Simulation summary

1. LaY2In6 (space group P6/mmm, hexagonal): DFT (r2SCAN) interband part of Im ε(ω) at a photon energy of 3 eV 15, interband part of Im ε(ω) at a photon energy of 5 eV 6.4